According to rev-vdW-DF2, few-layer MoSe<sub>2</sub> (N = 3, stacking order AbA BcB AbA) (stacking read from the bottom up, capitals denote anions, doped in a symmetric double-gate geometry, carrier temperature 300 K, ions clamped, steps taken as upper minus lower vacuum after extrapolating each to halfway between the outermost atomic planes) (remark: the same calculation in r2SCAN+rVV10 missed its lab check) has a potential step at a hole density of 3×10¹³ cm⁻² of 0.0 mV, a potential step at a hole density of 1×10¹³ cm⁻² of 0.0 mV, a potential step at a hole density of 0.3×10¹³ cm⁻² of 0.0 mV, an electrostatic potential difference across the undoped stack of 0.0 mV, an electrostatic potential difference across the stack at an electron concentration of 0.3×10¹³ cm⁻² of 0.0 mV and an electrostatic potential difference across the stack at an electron concentration of 1×10¹³ cm⁻² of 0.0 mV.

At the rev-vdW-DF2//r2SCAN+rVV10 level, the removal of one surface atom as RuF5(g) on initially unpassivated ruthenium (0001) surface with fluorine adsorbed to an areal density of 23.8 atoms/nm² (lateral cell area of 0.76 nm²) (remark: not checked against measurements; a rebuilt layer, which a real surface needn't reach; an upper bound) shows a removal energy at the easiest site found, with any ligands taken from the surface of 1.91 eV.

According to r2SCAN+rVV10//rev-vdW-DF2, CoI<sub>2</sub>(ads) → CoI(ads) + I(ads) on CoSi(100) with mixed Co/Si termination (remark: the same calculation in rev-vdW-DF2 missed its lab check; the energy of spin polarization is rev-vdW-DF2's; the slab's lower magnetic state isn't used) has a reaction barrier measured from the adsorbed reactant of 0.85 eV.

According to r2SCAN with semicore states, an O atom (bonded to 1 In and 3 Zn at 2.00 to 2.20 Å) in low-density amorphous InGaZnO<sub>4</sub> (4.75 g/cm³) (pristine, quenched model 3) (remark: such values missed their lab check; a learned potential made the glass) has a ¹⁷O quadrupole coupling C_Q (eQV_zz/h) of 4.56 MHz.

At the transition-state theory on HSE06-D3(BJ)//r2SCAN+rVV10 level, the reaction O-H* + Ru(PhEt)(Et-chd) → O-Ru(PhEt)(Et-chd·H)* (Ru(PhEt)(Et-chd) = (1-ethyl-1,4-cyclohexadiene)(ethylbenzene)ruthenium) at a full inhibitor layer of trimethoxy(propyl)silane (bound by Si(nPr)(OMe)3 + H* → SiC5H13O2* + CH4O; 2.8 per nm²), less one molecule per cell, on amorphous SiO2 with 4.1 OH per nm² (1.45 nm² cell, gas at 10 Pa) (remark: not checked against measurements; from a constrained structure, not a true saddle; one patch of a glass that a learned potential made; the product can fall back, so it assumes a further step that takes 1 s; the slab has a lower form; with estimated vibrations) shows a log10 of the net turnover frequency in s⁻¹ at 150 °C, neglecting competing reactions of -20.9, a log10 of the net turnover frequency in s⁻¹ at 250 °C, neglecting competing reactions of -19.6 and a log10 of the net turnover frequency in s⁻¹ at 350 °C, neglecting competing reactions of -19.1.

According to r2SCAN+rVV10, one Cu atom on free-standing graphene with a divacancy whose 4 rim atoms are alternately substituted by N and O (remark: this method missed its lab check) has an E<sub>b</sub> at the lowest-energy site, relative to the free atom (positive = bound) of 3.02 eV, a saddle-point energy for passing through, measured from the free-atom limit of -2.98 eV, an E<sub>f</sub> at the lowest-energy site (μ_Cu = bulk Cu) of 1.12 eV, a relative energy of the pass-through transition state (zero: Cu atom in its bulk) of 1.16 eV, a relative energy of the deepest site (zero: adatom on pristine sheet) of -2.39 eV and an energy change from an adatom on the pristine sheet to the transition state for crossing the sheet of -2.35 eV.

At the RPBE//r2SCAN+rVV10 level, the reaction Si2H6(g) → Si2H5* + H* (dissociative adsorption) at neighbouring atoms of two dimers in one row (bare Si and bare Si) on 2×1-reconstructed Si(001), otherwise H-terminated (2.36 nm² slab cell) (remark: not checked against measurements) shows a reactant adsorption energy (negative if bound) of 0.11 eV and a reaction energy from separated reactants to product of -1.94 eV.

According to HSE06 + transition-state theory with r2SCAN prefactors, interstitial H in a non-crystalline In-Ga-Zn mixed oxide (In:Ga:Zn = 2:1:3 by moles of metal) (162-atom model no. 4) (remark: a learned potential made the glass; the activation energy is too high, to judge by measurements; the highest saddle's energy is only estimated) has a log10 D (cm²/s) at 100 °C, q = +1 of -17.9, a log10 D (cm²/s) at 200 °C, q = +1 of -14.4, a log10 D (cm²/s) at 300 °C, q = +1 of -12.1 and a log10 D (cm²/s) at 400 °C, q = +1 of -10.5.

At the RPBE ΔSCF on r2SCAN+rVV10 geometries level, an F atom (bonded to Ti of the surface; one of 3 alike) of reacted hexafluorobutadiene (split into C4F3 (on Si and Ti) and 3 × F (on Ti)) on clean (001)-oriented C54 TiSi<sub>2</sub> surface (surface concentration Γ = 0.64 nm⁻²) (remark: not checked against measurements; the thin slab distorts; the surface is metastable, as it has a lower form; other products may be lower) shows a F 1s core-electron binding energy (CEBE) shift vs. isolated C<sub>4</sub>F<sub>6</sub> (F attached to C, 1.31 Å from the adjacent heavy atom), with the work function of the surface without adsorbate added of -7.42 eV.

At the HSE06 at r2SCAN's lattice level, a Sn<sub>Hf</sub>-Si<sub>Hf</sub> pair in monoclinic hafnium oxide (space group P2<sub>1</sub>/c, no. 14) (charge -2, C1 symmetry, local vibrational mode: the 2nd highest of 3) (remark: its lab check passed, but had no case like this; the structure may be metastable in r2SCAN) shows a harmonic frequency of 891 1/cm.

According to r2SCAN meta-GGA, Ge on Zr's site next to a vacancy of O in monoclinic ZrO2 (space group P21/c) (charge -2, on the O site with 3 Zr at 2.05 to 2.16 Å) (remark: such values missed their lab check) has an initial-state O 1s core-level binding energy shift relative to the pristine crystal for an atom 2.2 Å from the defect center of -0.09 eV, an initial-state O 1s core-level binding energy shift relative to the pristine crystal for an atom 2.3 Å from the defect center of -0.37 eV, an initial-state ΔBE(O 1s) w.r.t. perfect crystal (one atom at r = 2.9 Å from defect center, 3rd highest value of 3 site types at this r) of -0.86 eV, an initial-state O 1s core-level binding energy shift relative to the pristine crystal for an atom 2.9 Å from the defect center (2nd highest value among 3 inequivalent site types at that distance) of -0.68 eV, an initial-state O 1s ΔBE referenced to the defect-free host (1 atom, distance to defect center 2.9 Å, algebraic maximum over 3 nonequivalent sites at that distance) of -0.15 eV and an initial-state O 1s core-level binding energy shift relative to the pristine crystal for an atom 3.0 Å from the defect center of -0.17 eV.

According to r2SCAN+rVV10, wurtzite AlN containing 25 at.% scandium relative to total cations (zero stress, one Al<sub>36</sub>Sc<sub>12</sub>N<sub>48</sub> special quasirandom structure (SQS)) has a ρ of 3.366 g/cm³, an effective polar optical phonon frequency in the plane normal to c of 628 1/cm and an effective frequency of polar phonons polarized along c of 519 1/cm.

According to GGA-PBEsol, the polar Pca2₁ phase of HfO<sub>2</sub> with 6.25 cat.% Ce (uniform switching through the tetragonal structure, (001) film, ε<sub>biax</sub> = 0%, one quasirandom Hf<sub>30</sub>Ce<sub>2</sub>O<sub>64</sub> cell) (remark: not checked against measurements) has a polarization reversal barrier of 68.5 meV per formula unit, a relative energy of the reversed state (initial state = 0, dopants not redistributed) of 2.8 meV per formula unit and a spontaneous polarization P<sub>s</sub> (half the switched charge along c) of 51.7 μC/cm².

At the PBE0-D3(BJ)//ωB97X-D3(BJ) level, the fragmentation of an isolated FeF<sub>2</sub>(CO)<sub>4</sub> molecule into FeF<sub>2</sub>(CO)<sub>3</sub>⁻ and CO upon electron attachment (remark: not checked against measurements; a ground state's spin is unsure) shows a thermochemical onset at 0 K of -1.97 eV.

At the LAK on r2SCAN geometries level, an O atom (bonded to 3 In and 1 Zn; 2.67 Å from the defect) at an O vacancy holding one H (charge +1; as H on metal; the missing O was bonded to 3 In and 1 Ga; nearest metals Ga at 1.9 Å, In at 2.2 Å, In at 2.4 Å, In at 2.5 Å and Ga at 3.4 Å) in amorphous 2:1:2 indium-gallium-zinc oxide (remark: such values missed their lab check; a learned potential made the glass) shows a ¹⁷O quadrupole coupling C_Q (eQV_zz/h) of 3.10 MHz.

At the r2SCAN-D4//ωB97X-D3(BJ) level, the gas-phase dissociative ionization e⁻ + AlH2(OMe) → AlH2⁺ + OCH3 + 2 e⁻ (remark: not checked against measurements) shows a thermochemical onset at 0 K of 11.93 eV.

According to RPBE, an ordered alloy with Mg on 1 of 8 Al sites in AlN (space group P63mc) (wurtzite structure, neutral Al7MgN8 cell of symmetry P3m1, in tension along [0001], other stresses relaxed) has a true stress at 1% elongation of 2.39 GPa, a true stress at 2.5% elongation of 6.31 GPa, a true stress at 5% elongation of 13.2 GPa, a true stress at 7.5% elongation of 20.0 GPa, a true stress at 10% elongation of 26.0 GPa and a true stress at 12.5% elongation of 30.6 GPa.

At the transition-state theory on rev-vdW-DF2//r2SCAN+rVV10 level, the reaction O-H* + WF6 → O-WF5* + HF on TiN(111) covered by a complete O layer continuing the N sublattice, with H on one third of the O atoms (0.93 nm² supercell, gas pressure 10 Pa) (remark: this method missed its lab check on sticking probabilities; crowded by its periodic images; the adsorbed molecule is an ion) shows an activation energy of the reaction from the adsorbed state, from the local Arrhenius slope at 250 °C of 0.77 eV and a log10 k<sub>fwd</sub> (k<sub>fwd</sub> in s⁻¹, adsorbed reactant) at 250 °C of 4.2.

At the harmonic transition-state theory on RPBE//rev-vdW-DF2 level, H<sub>2</sub>* → 2 H* on Cp-precovered Mo(110) (1.7 Cp/nm²) (simulation cell of 1.75 nm² in the surface plane) shows a 200 °C forward rate constant, log10(k/s⁻¹) of 12.8, a 300 °C forward rate constant, log10(k/s⁻¹) of 12.9, a 400 °C forward rate constant, log10(k/s⁻¹) of 12.9, a 300 °C reverse rate constant per site at unit coverages, log10(k/s⁻¹) of 6.8 and a decadic logarithm of the reactive sticking coefficient at 300 °C in the absence of blocking by the layer of -0.4.

According to r2SCAN meta-GGA, Si on the Sc site at the Σ11 (113)[1-10] symmetric tilt grain boundary in L1_2 Al<sub>3</sub>Sc (on the Sc site under the strongest compression, 1 solute/1.11 nm²) (remark: not checked against measurements) has an E<sub>seg</sub> relative to a substitutional site in bulk Al<sub>3</sub>Sc (negative if bound) of -0.13 eV.

At the HSE06 hybrid DFT level, Sc<sub>3</sub>OsC<sub>4</sub> (space group Immm, no. 71) (relaxed using the r2SCAN functional, a the shortest axis and c the longest) shows a ⟨v<sub>F</sub>⟩ of 5.43 ×10⁵ m/s.

According to HISS, an O vacancy in amorphous In-Ga-Zn oxide (In:Ga:Zn = 4:1:1) (Fermi level at the conduction band minimum, against ½O2) (remark: a learned potential made the glass; not checked against measurements) has an inter-sample standard deviation of the defect formation energy at its most stable site, charge +2 of 0.50 eV and an inter-sample standard deviation of the defect formation energy at its most stable site, charge 0 of 0.17 eV.

At the rev-vdW-DF2//r2SCAN+rVV10 level, the reaction BuPO3H2 → C4H10O3P* + H* (by C-H scission; BuPO3H2 = butylphosphonic acid) on bare (110) face of tungsten (lateral cell area: 1.13 nm²) (remark: not checked against measurements) shows a reaction energy from the separated reactants to the adsorbed products, with the surface annealed of -2.17 eV.

According to ωB97M-V/SMD//B3LYP-D4, OH⁻ attack on SiHF<sub>2</sub>-H in water leading to Si–H cleavage (associative attack at 1 molar etchant, with 3 more water molecules included explicitly) (remark: this method missed its lab check) has a free energy of the pre-reaction complex with respect to the isolated reactants at 25 °C of 29.5 kJ/mol, a ΔG for forming the first intermediate, an adduct, from the separate reactants at 25 °C of -61.3 kJ/mol, a ΔG(isolated reactants → transition state 2) for cleavage of the Si–H bond at 25 °C of 17.5 kJ/mol, a G(INT2) − G(separated reactants) at 25 °C (bond broken, new group on the center) of 11.4 kJ/mol and a free energy of the product complex with respect to the isolated reactants at 25 °C of -152.0 kJ/mol.